Simulation summary

crystal; symmetry; theory; result
TlCuHfS3; Cmcm; r2SCAN+rVV10; ΔE_f -1.17 eV per atom
Pd3Be2; I4/mmm; GGA-PBEsol; "smallest principal value of the phonon-limited resistivity tensor at 300 K 4.02 μΩ-cm; resistivity anisotropy ρ_max/ρ_min 1.42; resistivity due to phonon scattering at 77 K, calculated with Ziman's formula 0.56 μΩ-cm; temperature coefficient of the phonon-limited resistivity at 300 K 0.40 % per K; electron momentum relaxation time at 300 K (Drude model) 24.6 fs; ħω_p (PBEsol) 6.69 eV"
Li2La2AsI5; Cmmm; r2SCAN+rVV10; net magnetic moment μ 0.00 μ_B/atom
KIr2As2; I4/mmm; GGA-PBEsol; "logarithmic average phonon frequency ω_log 12.5 meV; product λ⟨ω²⟩ of EPC constant and mean square phonon frequency 80 meV²"